Formula, Space group, System, Functional, Remark, Result
hexagonal La2O3, P-3m1, "Ni on La's site, net spin 6 μB at charge +3 and 5 μB at charge +2", DD-r2SCAN, the same atoms are lower as another defect; the spin is unsure; the host itself traps this carrier about as well, (+2/+3) charge transition level above the VBM 0.99 eV; (+2/+3) charge transition level below the CBM 5.04 eV
Zr, P63/mmc, Pd migration by the interstitial mechanism, r2SCAN, this method missed its lab check, energy of the highest transition state relative to the substitutional impurity 1.48 eV
N2 adsorbed on Mo(110) precovered with 1.1 PhMe per nm², -, 1.75 nm² cell, rev-vdW-DF2, -, net adsorbate charge (Bader partitioning of the electron density) -1.46 e; work function shift upon adsorption -0.01 eV; highest harmonic vibrational frequency of the adsorbate 1074 cm-1
"4H-SiC(0001), with one H on each top Si atom", -, "reaction Si-H* + WF6 → Si-WF5* + HF (ligand exchange on a hydrogen-ended surface), 0.98 nm² cell", r2SCAN+rVV10, not checked against measurements; a lower path may exist; on the hexagonally stacked one of this polytype's two terraces, "barrier height ΔE‡ referenced to the adsorbed reactant state 3.03 eV; ΔE_TS (vs. separated reactants) 2.81 eV; backward activation energy from the adsorbed product complex 0.50 eV; largest energy rise from any state to any later state along the reaction coordinate, including product desorption 3.03 eV"
hydroxylated α-Al2O3(0001) slab carrying 15.3 bridging OH groups per square nanometer of surface, -, "C atom (in C4H10O2Sb; bonded to 3 H and C; one of 2 alike) of the adsorbed product of the step O-H* + Sb(OEt)3 → O-Sb(OEt)2* + EtOH, coverage 0.73 per nm²", r2SCAN ΔSCF on r2SCAN+rVV10 geometries, "not checked against measurements; the product may have lower forms; less sure, as electrons probably drifted into a level that the hole pulls down", core-level C 1s binding-energy shift (relative to C bonded to 3 H and C in gaseous Sb(OEt)3) -1.16 eV; final-state (screening) part of the C 1s shift (relative to C bonded to 3 H and C in gaseous Sb(OEt)3) -0.74 eV
"zinc-blende ZnS(110), with one H2S for each top Zn, a third of them split into SH and H", -, "etch step *Zn + *SH + HCl(g) → *Zn-Cl + H2S(g) (HCl turning SH into H2S), 1.22 nm² cell", RPBE//r2SCAN+rVV10, not checked against measurements; the reference surface relaxed to a lower form, "adsorption energy before reaction (negative if bound) 0.00 eV; ΔE_rxn (separated reactants → separated products) -0.46 eV; energy of reaction at the most favorable site found, from isolated reactants to desorbed products -0.44 eV"
β-ZrF4(100) surface, -, "ligand transfer F* + Ga(NMe2)3 → NMe2* + GaF(NMe2)2, which hands NMe2 to a top Zr atom (originally bonded to 6 F), 1.54 nm² cell", r2SCAN+rVV10, -, "r(N-Zr) at the TS, bond formed 2.08 Å; r(Ga-F) at the TS, bond formed 1.92 Å; gallium-nitrogen distance in the transition-state geometry, for the bond that breaks 2.70 Å; fluorine-zirconium distance in the transition-state geometry, for the bond that breaks 2.12 Å; minimum possible magnitude of the TS imaginary frequency 78 cm-1"
diamond cubic Si, Fd-3m, "In on Si's site next to Se on Si's site, in its lowest form at each charge", HSE06, -, "minimum principal component of the elastic dipole tensor, charge state +1, Fermi level at the valence band maximum (positive for expansion) 9.0 eV; median eigenvalue of P_ij for q = +1 and E_F = E_v (positive = lattice expansion) 10.2 eV; highest principal component of the elastic dipole tensor, P_max (charge state +1, Fermi level at the valence band maximum, positive for expansion of the host) 10.2 eV"
Si substituting for Al at the Σ5 (310)[001] symmetric tilt grain boundary in θ-CuAl2, -, 2.2 solute atoms per nm², PBEsol + Landauer transport, the same calculation in r2SCAN missed its lab check on pure metals' clean boundaries; may include another fault beside the boundary; may not be converged, solute-induced increase in specific grain boundary resistance 0.064 fΩ m²; AR 0.511 fΩ m²; average reflection probability R 32.8 %; Landauer conductance divided by cross-sectional area 0.6424 ×10¹⁵ S/m²
BAs (F-43m) with Ge on 3.12% of the B sites (1.1×10²¹ cm⁻³), -, "periodic array of neutral dopants, at the undoped r2SCAN lattice, no spin-orbit coupling", HSE06 on r2SCAN geometries, not checked against measurements, free-electron count per dopant 1; theoretical E_g (undoped host) 1.825 eV
nickel disilicide, No. 225, "vacancy-assisted Os migration, on Ni's site, paired with a vacancy of Ni", PBEsol on r2SCAN geometries, not checked against measurements; activation energies built on it missed their lab check, migration barrier in all three dimensions 4.42 eV; energy of the highest solute–vacancy exchange transition state above the lowest-energy solute–vacancy pair 4.42 eV
reaction of Sn(CH3)2Cl2 with HCl to form Sn(CH3)Cl3 and CH4 in the gas phase, -, -, ωB97X-D3(BJ), -, activation entropy at 298 K and 1 bar relative to the separated reactants on the singlet surface -145.6 J/(mol K); ZPE(TS) − ΣZPE(isolated reactants) for the singlet path 0.6 kJ/mol
"initially adsorbate-free CoSi2(111) with an outermost Si-Co-Si trilayer, bearing 8.2 adsorbed Br atoms per nm²", -, "reaction HBr(g) → Br(surface) + 1/2 H2(g), 1.10 nm² cell", RPBE//r2SCAN+rVV10, not checked against measurements, mean energy change of the reaction on going from zero to this coverage -0.73 eV
InAl3P4, No. 215, "Mo dopant on an Al site (MoAl), an ordered alloy", HSE06, -, "spectral width of the emission at T = 300 K (h⁺ capture, initial q = 0) 0.28 eV"
amorphous gallium zinc oxide with an atomic Ga:Zn ratio of 1:1, -, "O atom (bonded to 2 Ga and 1 Zn; 3.30 Å from the defect) at interstitial H (charge +1; as a hydroxyl; nearest metals Zn at 2.3 Å, Ga at 2.3 Å, Zn at 2.4 Å, Ga at 2.6 Å and Ga at 2.6 Å)", r2SCAN, "not checked against measurements; a learned potential made the glass; without the cell's charged background, about 0.2 eV higher per unit of positive charge; with the core hole its sign may differ", "O 1s binding energy shift in the initial-state approximation, relative to the O mean in the pristine film -0.33 eV; change in the atom's initial-state O 1s binding energy on introducing the defect 0.12 eV"
reaction ZnCl2 + CH3CH(CH3)OH → Zn(CH3CH(CH3)O)Cl + HCl in the gas phase, -, -, collision-limit rate theory on ωB97M-V//ωB97X-D3(BJ), "this method missed its lab check on rates; no saddle was found, and the real rate may be far lower", decadic logarithm of an upper limit on the probability that a collision results in reaction at 100 °C in the high-pressure limit -12.5; decadic logarithm of an upper limit on the probability that a collision results in reaction at 200 °C in the high-pressure limit -10.0; decadic logarithm of an upper limit on the probability that a collision results in reaction at 300 °C in the high-pressure limit -8.4; decadic logarithm of an upper limit on the probability that a collision results in reaction at 400 °C in the high-pressure limit -7.3